Simulation summary

strained cells' levels (r²SCAN, without spin-orbit coupling) predicts that rhombohedral ordered PbSe₀.₅S₀.₅ (R3̄m) (temperature: 900, bands: hse06, carriers: electrons, doping: 19) has an electrons' deformation potential of 2.6 eV.
strained cells' levels (r²SCAN, without spin-orbit coupling) predicts that orthorhombic OsSb₂ (Pnnm) (temperature: 300, bands: hse06, carriers: electrons, doping: 19) has an electrons' deformation potential of 1.8 eV.
strained cells' levels (r²SCAN, without spin-orbit coupling) predicts that rhombohedral LaCo₄Sn₃Sb₉ (R3) has an electrons' deformation potential of 1.6 eV.
strained cells' levels (r²SCAN, without spin-orbit coupling) predicts that tetragonal Ag₂AlBSe₄ (I4̄) has an electrons' deformation potential of 6.1 eV.
strained cells' levels (r²SCAN, without spin-orbit coupling) predicts that Ag2ZnSiTe4 (I-4) (temperature: 300, bands: hse06, carriers: electrons, doping: 19) has an electrons' deformation potential of 5.1 eV.
strained cells' levels (r²SCAN, without spin-orbit coupling) predicts that tetragonal HgAsP (P4₁2₁2) (temperature: 600, bands: hse06, carriers: electrons, doping: 19) has an electrons' deformation potential of 5.5 eV.
strained cells' levels (r²SCAN, without spin-orbit coupling) gives monoclinic Zn₃Te₂Se (Cc) an electrons' deformation potential of 6.9 eV.
strained cells' levels (r²SCAN, without spin-orbit coupling) gives orthorhombic Na₂AgBi (Cmcm) (temperature: 600, bands: hse06, carriers: electrons, doping: 19) an electrons' deformation potential of 1.6 eV.
strained cells' levels (r²SCAN, without spin-orbit coupling) gives orthorhombic ordered K₀.₅Na₀.₅GaBiSb₃ (Pmn2₁) (temperature: 600, bands: hse06, carriers: electrons, doping: 19) an electrons' deformation potential of 2.8 eV.
strained cells' levels (r²SCAN, without spin-orbit coupling) predicts that monoclinic Ga₂S₃ (Cc) (temperature: 300, bands: hse06, carriers: electrons, doping: 19) has an electrons' deformation potential of 4.7 eV.
strained cells' levels (r²SCAN, without spin-orbit coupling) predicts that orthorhombic PdSeS (P2₁2₁2₁) (temperature: 300, bands: hse06, carriers: electrons, doping: 19) has an electrons' deformation potential of 2.5 eV.
strained cells' levels (r²SCAN, without spin-orbit coupling) gives orthorhombic KGaSb₄ (Pnma) (temperature: 600, bands: hse06, carriers: electrons, doping: 19) an electrons' deformation potential of 3.9 eV.
strained cells' levels (r²SCAN, without spin-orbit coupling) predicts that rhombohedral As₂Te₂Se (R3̄m) (temperature: 900, bands: hse06, carriers: electrons, doping: 19) has an electrons' deformation potential of 4.5 eV.
strained cells' levels (r²SCAN, without spin-orbit coupling) gives MgSb2Te4 (R-3m) (temperature: 300, bands: hse06, carriers: electrons, doping: 19) an electrons' deformation potential of 2.1 eV.
strained cells' levels (r²SCAN, without spin-orbit coupling) gives orthorhombic Sb₂Se₃ (temperature: 600, bands: hse06, carriers: electrons, doping: 19) an electrons' deformation potential of 2.6 eV.
strained cells' levels (r²SCAN, without spin-orbit coupling) gives monoclinic ordered Mg₀.₅Hg₀.₅As₄ (P2₁) (temperature: 600, bands: hse06, carriers: electrons, doping: 19) an electrons' deformation potential of 1.1 eV.
strained cells' levels (r²SCAN, without spin-orbit coupling) predicts that Tl3AlSi2Te6 (P-31c) (temperature: 600, bands: hse06, carriers: electrons, doping: 19) has an electrons' deformation potential of 1.0 eV.
strained cells' levels (r²SCAN, without spin-orbit coupling) gives Ba4PdAs2 (Cc) an electrons' deformation potential of 1.3 eV.
strained cells' levels (r²SCAN, without spin-orbit coupling) predicts that Ga3Te2Se (Cmcm) (temperature: 900, bands: hse06, carriers: electrons, doping: 19) has an electrons' deformation potential of 2.5 eV.
strained cells' levels (r²SCAN, without spin-orbit coupling) gives tetragonal Ba₄PtBi₂ (I4̄2d) (temperature: 600, bands: hse06, carriers: electrons, doping: 19) an electrons' deformation potential of 2.5 eV.
strained cells' levels (r²SCAN, without spin-orbit coupling) gives monoclinic Ag₂PdO₃ (C2/m) an electrons' deformation potential of 2.4 eV.
strained cells' levels (r²SCAN, without spin-orbit coupling) predicts that pyrite-type ZnSe₂ (Pa3̄) (temperature: 600, bands: hse06, carriers: electrons, doping: 19) has an electrons' deformation potential of 2.5 eV.
strained cells' levels (r²SCAN, without spin-orbit coupling) gives rhombohedral Cu₆HfTaTe₇I (R3m) (temperature: 300, bands: hse06, carriers: electrons, doping: 19) an electrons' deformation potential of 0.7 eV.
strained cells' levels (r²SCAN, without spin-orbit coupling) predicts that SrPb4Se5 (P4/mmm) has an electrons' deformation potential of 1.9 eV.
strained cells' levels (r²SCAN, without spin-orbit coupling) gives TlSe-type TlInS2 (I4/mcm) (temperature: 300, bands: hse06, carriers: electrons, doping: 19) an electrons' deformation potential of 4.3 eV.
strained cells' levels (r²SCAN, without spin-orbit coupling) predicts that orthorhombic AlSiP₃ (Pnma) (temperature: 600, bands: hse06, carriers: electrons, doping: 19) has an electrons' deformation potential of 2.3 eV.
strained cells' levels (r²SCAN, without spin-orbit coupling) gives orthorhombic CuSbTeSe (Pnma) (temperature: 600, bands: hse06, carriers: electrons, doping: 19) an electrons' deformation potential of 1.4 eV.
strained cells' levels (r²SCAN, without spin-orbit coupling) gives 2H-GaAs (temperature: 300, bands: hse06, carriers: electrons, doping: 18) an electrons' deformation potential of 8.3 eV.
strained cells' levels (r²SCAN, without spin-orbit coupling) predicts that 2H-WTe2 (P63/mmc) (temperature: 600, bands: hse06, carriers: electrons, doping: 19) has an electrons' deformation potential of 2.1 eV.
strained cells' levels (r²SCAN, without spin-orbit coupling) predicts that Cu3AuO2 (I4132) (temperature: 600, bands: hse06, carriers: electrons, doping: 19) has an electrons' deformation potential of 6.3 eV.
strained cells' levels (r²SCAN, without spin-orbit coupling) gives rhombohedral K₂Hg₃NiO₆ (R3̄) (temperature: 600, bands: hse06, carriers: electrons, doping: 19) an electrons' deformation potential of 1.5 eV.
strained cells' levels (r²SCAN, without spin-orbit coupling) gives monoclinic CuSeCl₅ (C2) (temperature: 300, bands: hse06, carriers: electrons, doping: 19) an electrons' deformation potential of 1.9 eV.